DFT results

Compound; Space group; Theory; Remark; Result
Ruddlesden–Popper Ti2Nd2O5S2; -; r²SCAN; -; "average second-order on-site IFC of Nd atoms 200 N/m; average second-order on-site IFC of Ti atoms 316 N/m; average second-order on-site IFC of O atoms 176 N/m; average second-order on-site IFC of S atoms 128 N/m"
In5Ru4La9; I4/mmm, tetragonal; r²SCAN; "has imaginary modes; without LO-TO splitting"; highest optical phonon frequency at Γ 180 cm-1
La8As4PS3; R-3m; r²SCAN; -; "critical temperature T_c (Coulomb pseudopotential μ* = 0.10) 0.00 K; critical temperature T_c (Coulomb pseudopotential μ* = 0.16) 0.00 K"
NbOBr3; P-421m, tetragonal; r²SCAN; -; "refractive index for light polarized perpendicular to the c axis 2.158; refractive index n_c (E ∥ c) 2.139"